Compound	Symmetry	System	Theory	Remark	Electronic density of states near the Fermi level (within about 0.2 eV) [states/eV per atom]
tetragonal LaPt3Sb	I4mm	-	mBEEF	-	0.486
trigonal Ba2Sr7	P-3m1	(10-11) facet, 10.5 Å thick film	WC	-	0.842
CaPdAgSi2	-	(100) slab, approximately 10 Å thick	HSE06	-	0.401
rhombohedral Ag2GaAl4	R-3m	-	HSE06	doubtful	0.269
tetragonal MgYPd2	P4/mmm	(110) facet, 4.8 Å thick film	LDA	-	0.522
HfNb3C2N2	Cm	(010) surface, 7.7 Å film	r2SCAN	-	0.440
Co2AuCuSn4	P-3m1	(10-10) surface, 10.5 Å film	r2SCAN	-	0.696
tetragonal Y5Bi4S	I4/m	(001) facet, 9.2 Å thick film	HSE03	-	0.251
tetragonal Ta5Sb4	I4/m	(001) facet, 3.5 Å thick film	HSE06	-	0.777
rhombohedral Sc4Ir2Rh	R-3m	-	r2SCAN+D3(BJ)-ATM+SOC	-	0.541
tetragonal TiNb2B2	P4/mbm	(100) facet, 12.2 Å thick film	r2SCAN	-	0.766
tetragonal ordered Zr0.75Ti0.25N	I4/mmm	(100) facet, 6.7 Å thick film	HSE06	doubtful	0.331